crystal, case, functional, remark, result
wet chemical oxidation of the Ge-Si bond in SiGe (cluster model Ge(SiH₃)(OH)₂-SiH₃) by HO₂⁻ in water, "1 further explicit water, etchant at 1 mol/L, multistep oxidation", ωB97M-V/SMD//B3LYP-D4, "this method missed its lab check; no saddle was found, so a constrained structure stands in for it; with so few waters the separated reactants lie too high, so the etchant seems too reactive", "Gibbs energy at 25 °C of the second transition state, where the germanium–silicon bond breaks, referenced to infinitely separated reactants -11.3 kJ/mol"
aqueous cleavage of the Si-O bond of Si(OH)3-OH by HF2⁻ with NH4⁺, "reactants plus 3 explicit H2O, preformed etchant complex conc. 1 M, associative mechanism", ωB97M-V/SMD//B3LYP-D4, "this method missed its lab check; in ωB97M-V/SMD it lies below a neighboring minimum, so is no barrier from that side", "ΔG of TS2 vs. separated reactants (H transfer, 25 °C) 37.1 kJ/mol"
aqueous Si–N bond cleavage in Si(NHSiH₃)(NH₂)₂-NH₂ (Si3N4 cluster model) by H2O with the assistance of H₃PO₄, "3 additional explicit H₂O, etchant at 1 mol L⁻¹, associative reaction path", ωB97M-V/C-PCM//B3LYP-D4, "this method missed its lab check; in ωB97M-V/SMD it lies below a neighboring minimum, so is no barrier from that side", "G_rel of the 2nd TS (2 H transfers, T = 25 °C, zero at isolated reactants) -11.6 kJ/mol"
the aqueous cleavage of the Si-C bond of Si(OH)3-CH2CH2SiH3 (a cluster model of SiC or SiCO) by acid hydrolysis with H3O⁺, "3 further explicit waters, etchant at 1 mol/L, dissociative path", ωB97M-V/SMD//B3LYP-D4, "this method missed its lab check; no saddle was found, so a constrained structure stands in for it; probably too high, as the hydronium must stay beside the bond", "Gibbs free energy ΔG at 25 °C of the second transition state, in which the Si–O bond forms and hydrogen is transferred, referenced to infinitely separated reactants 118.6 kJ/mol"
Ge-Si bond-breaking step in wet etching of SiGe (modeled by the GeH(GeH₃)₂-SiH₃ cluster) by liquid water, "in neat water with 3 additional explicit waters, direct route without adduct formation", LC-ωPBE-D3(BJ)/SMD//B3LYP-D4, "this method missed its lab check; in ωB97M-V/SMD it lies below a neighboring minimum, so is no barrier from that side", "G_rel of the 2nd TS (2 H transfers, T = 25 °C, zero at isolated reactants) 190.5 kJ/mol"
aqueous cleavage of the B-O bond of B(OH)2-OPO(OH)2 (a cluster model of borophosphosilicate glass) by acid hydrolysis with H3O⁺, "3 additional explicit H₂O, etchant at 1 mol L⁻¹, associative reaction path", r2SCAN-D4/SMD//B3LYP-D4, "this method missed its lab check; in ωB97M-V/SMD it lies below a neighboring minimum, so is no barrier from that side; probably too high, as the hydronium must stay beside the bond", "ΔG of TS2 vs. separated reactants (H transfer, 25 °C) 22.4 kJ/mol"
the aqueous cleavage of the Ge-O bond of GeH(GeH3)2-OH (a cluster model of germanium) by F⁻, "3 further explicit waters, etchant at 1 mol/L, associative path", r2SCAN-D4/SMD//B3LYP-D4, "this method missed its lab check; in ωB97M-V/SMD it lies below a neighboring minimum, so is no barrier from that side", "ΔG of TS2 vs. separated reactants (H transfer, 25 °C) 64.4 kJ/mol"
the aqueous oxidation of the Ga-Sb bond of GaCl2(H2O)-SbH2 (a cluster model of GaSb) by Br2, "3 further explicit waters, etchant at 1 mol/L, multistep oxidation", r2SCAN-D4/SMD//B3LYP-D4, "this method missed its lab check; no saddle was found, so a constrained structure stands in for it; includes the metal's uptake of water; the metal may hold too few waters", ΔG(separated reactants → transition state 2) for forming the Sb–Br bond at 25 °C -148.7 kJ/mol
HF-induced Si–Si bond scission in the silicon model cluster SiH₂(OH)–Si(SiH₃)₃ in the aqueous phase, "3 additional explicit H₂O, etchant at 1 mol L⁻¹, associative reaction path", r2SCAN-D4/SMD//B3LYP-D4, "this method missed its lab check; in ωB97M-V/SMD it lies below a neighboring minimum, so is no barrier from that side; the vibrations don't confirm a saddle", Gibbs energy change from the separated reactants to transition state 2 (Si–Si bond scission) at 25 °C 50.5 kJ/mol
the aqueous cleavage of the Si-As bond of SiH2(OH)-AsH2 (a cluster model of arsenic-doped silicon) by water, "3 further explicit waters, in pure water, direct path with no adduct", r2SCAN-D4/SMD//B3LYP-D4, "this method missed its lab check; in ωB97M-V/SMD it lies below a neighboring minimum, so is no barrier from that side", "ΔG of TS2 vs. separated reactants (H transfer, 25 °C) 33.3 kJ/mol"
the aqueous cleavage of the Si-O bond of Si(OH)2-O in the ring Si(OH)2O(SiH2O) (a cluster model of strained SiO2) by HF with H3O⁺, "3 further explicit waters, etchant at 1 mol/L, its parts already together, associative path", PBE0-D3(BJ)/SMD//B3LYP-D4, "this method missed its lab check; in ωB97M-V/SMD it lies below a neighboring minimum, so is no barrier from that side", Gibbs free energy of TS2 (Si–O bond cleavage with H transfer) relative to the separated reactants at 25 °C -18.5 kJ/mol
Ga–P bond oxidation in GaCl₂(H₂O)-PH₂ (GaP cluster model) by aqueous Br₂, multistep oxidation in 1 M etchant with 3 extra explicit solvent waters, PBE0-D3(BJ)/SMD//B3LYP-D4, "this method missed its lab check; in ωB97M-V/SMD it lies below a neighboring minimum, so is no barrier from that side; includes the metal's uptake of water; the metal may hold too few waters", "Gibbs energy at 25 °C of the second transition state, where the gallium–phosphorus bond breaks, referenced to infinitely separated reactants -147.0 kJ/mol"
the aqueous cleavage of the Si-N bond of Si(NHSiH3)3-NH2 (a cluster model of silicon nitride) by water, "3 further explicit waters, in pure water, associative path", ωB97M-V/SMD//B3LYP-D4, "this method missed its lab check; in ωB97M-V/SMD it lies below a neighboring minimum, so is no barrier from that side", "Gibbs energy at 25 °C of the second transition state, where the silicon–nitrogen bond breaks, referenced to infinitely separated reactants 1.7 kJ/mol"
aqueous cleavage of the Si-O bond of SiF3-OSi(CH3)3 (a cluster model of a silylated oxide or low-k film) by water (helped by H3PO4), "3 additional explicit H₂O, etchant at 1 mol L⁻¹, associative reaction path", LC-ωPBE-D3(BJ)/SMD//B3LYP-D4, "this method missed its lab check; in ωB97M-V/SMD it lies below a neighboring minimum, so is no barrier from that side", "ΔG of TS2 vs. separated reactants (H transfer, 25 °C) 20.5 kJ/mol"
reaction in which aqueous H₂O₂ retains its O–O bond while splitting the Zr–N bond of a ZrF₃-NHZr(OH)₃ cluster mimicking an oxidized zirconium nitride surface, "3 added explicit waters, c(etchant) = 1 mol/L, via initial addition of the new group to the metal", PBE0-D3(BJ)/SMD//B3LYP-D4, "this method missed its lab check; in ωB97M-V/SMD it lies below a neighboring minimum, so is no barrier from that side; includes the metal's uptake of water; the metal may hold too few waters; forms with a further bridge, which can be much lower, were left out", "ΔG of TS2 vs. separated reactants (H transfer, 25 °C) -131.3 kJ/mol"
Si–O bond cleavage in Si(OSiH₃)(OH)₂-OSiH₃ (a cluster model of SiO₂) by HF in aqueous solution, "4 additional explicit H₂O, etchant at 1 mol L⁻¹, associative reaction path", ωB97M-V/C-PCM//B3LYP-D4, "this method missed its lab check; in ωB97M-V/SMD it lies below a neighboring minimum, so is no barrier from that side", "ΔG of TS2 vs. separated reactants (H transfer, 25 °C) 50.2 kJ/mol; ΔG(TS3, Si–O cleavage) vs. separated reactants at 25 °C 48.8 kJ/mol"
Si–N bond-breaking reaction between OH⁻ and a cluster mimicking silicon nitride (Si(NHSiH₃)₂(NH₂)-NH₂) under aqueous conditions, "3 additional explicit H₂O, etchant at 1 mol L⁻¹, associative reaction path", DLPNO-CCSD(T)/CBS//B3LYP-D4 plus ωB97M-V/SMD solvation, "this method missed its lab check; in ωB97M-V/SMD it lies below a neighboring minimum, so is no barrier from that side", "ΔG of TS2 vs. separated reactants (H transfer, 25 °C) 42.9 kJ/mol; ΔG(TS3, Si–N cleavage) vs. separated reactants at 25 °C 17.0 kJ/mol"
the aqueous cleavage of the Si-N bond of Si(NH2)3-N(CH3)2 (a cluster model of SiCN) by F⁻, "3 further explicit waters, etchant at 1 mol/L, associative path", LC-ωPBE-D3(BJ)/SMD//B3LYP-D4, "this method missed its lab check; in ωB97M-V/SMD it lies below a neighboring minimum, so is no barrier from that side", "ΔG of TS2 vs. separated reactants (H transfer, 25 °C) 54.8 kJ/mol"
aqueous Si–N bond cleavage in SiF₃-NHSiH₃ (Si3N4 cluster model) by H2O with the assistance of NH₃, "3 additional explicit H₂O, etchant at 1 mol L⁻¹, associative reaction path", ωB97M-V/SMD//B3LYP-D4, "this method missed its lab check; in ωB97M-V/SMD it lies below a neighboring minimum, so is no barrier from that side", "G_rel of the 2nd TS (2 H transfers, T = 25 °C, zero at isolated reactants) 4.9 kJ/mol; G(TS4) − G(separated reactants) for H transfer at 25 °C -14.7 kJ/mol; relative Gibbs energy of transition state 5 (Si–N scission, 25 °C, separated reactants = 0) -10.6 kJ/mol"
"Si–N bond-breaking step in wet etching of silicon nitride by aqueous H₃PO₄ (SiF-NH at one corner of a Si₄(NH)₆ cage cluster, H at the others)", "3 additional explicit H₂O, etchant at 1 mol L⁻¹, associative reaction path", ωB97M-V/C-PCM//B3LYP-D4, "this method missed its lab check; in ωB97M-V/SMD it lies below a neighboring minimum, so is no barrier from that side", "Gibbs energy at 25 °C of the second transition state, where the silicon–nitrogen bond breaks, referenced to infinitely separated reactants -13.0 kJ/mol"
aqueous cleavage of the Ge-O bond of Ge(OH)3-OSiH3 (a cluster model of SiGe's oxide) by HF2⁻ with NH4⁺, "reactants plus 3 explicit H2O, preformed etchant complex conc. 1 M, associative mechanism", ωB97M-V/C-PCM//B3LYP-D4, "this method missed its lab check; in ωB97M-V/SMD it lies below a neighboring minimum, so is no barrier from that side", "ΔG of TS2 vs. separated reactants (H transfer, 25 °C) 9.5 kJ/mol"
aqueous silicon nitride etch step in which water breaks the Si-N bond of the model cluster Si(NHSiH₃)₂F-NHSiH₃ with the help of ethylene diamine, "3 additional explicit H₂O, etchant at 1 mol L⁻¹, associative reaction path", ωB97M-V/C-PCM//B3LYP-D4, "this method missed its lab check; in ωB97M-V/SMD it lies below a neighboring minimum, so is no barrier from that side", "ΔG of TS2 vs. separated reactants (H transfer, 25 °C) 29.2 kJ/mol"
aqueous cleavage of the Ge-Si bond of Ge(OSiH3)(SiH3)2-SiH3 (a cluster model of SiGe under its native oxide) by F⁻, "3 additional explicit H₂O, etchant at 1 mol L⁻¹, associative reaction path", ωB97M-V/C-PCM//B3LYP-D4, "this method missed its lab check; in ωB97M-V/SMD it lies below a neighboring minimum, so is no barrier from that side", "Gibbs energy of the second transition state relative to the separated reactants (Ge-O forms and Ge-Si breaks, 25 °C) 128.9 kJ/mol"
"aqueous cleavage of the Si-O bond of SiF-O at a corner of the cage Si4O6, whose other corners bear H (a cluster model of SiO2) by HF with H3O⁺", "reactants plus 3 explicit H2O, preformed etchant complex conc. 1 M, associative mechanism", ωB97M-V/SMD//B3LYP-D4, "this method missed its lab check; in ωB97M-V/SMD it lies below a neighboring minimum, so is no barrier from that side", Gibbs free energy of TS2 (Si–O bond cleavage with H transfer) relative to the separated reactants at 25 °C 22.3 kJ/mol